DFT results

Formula; Symmetry; Method; Result
Cr2GeN; R-3m; r2SCAN; worst-axis ρ0λ 36.7 ×10⁻¹⁶ Ω m²
B4Rh4Y; P42/n; r2SCAN; "Im ε_inter at ħω = 3 eV 14; Im ε_inter at ħω = 5 eV 9.3"
Na4CuTeO6; C2/c; r2SCAN+U; paramagnetic Curie–Weiss temperature -0.28 K
BaCoCuO5Y; P4mm; HSE06; calculated smallest direct band-gap energy Eg,dir 2.63 eV
Mg2PdSc3; Cmmm; r2SCAN; Fermi-level density of states 0.68 per eV per atom
Ca2In3Pt2Zn; Cm; r2SCAN; B0 71 GPa
Au5ZnBi; P4/mmm; r2SCAN; "optical dielectric constant (real part, 633 nm) -17; imaginary part of the relative permittivity at 633 nm 13"
ScSiSm; I4/mmm; r2SCAN; E_f -0.72 eV atom⁻¹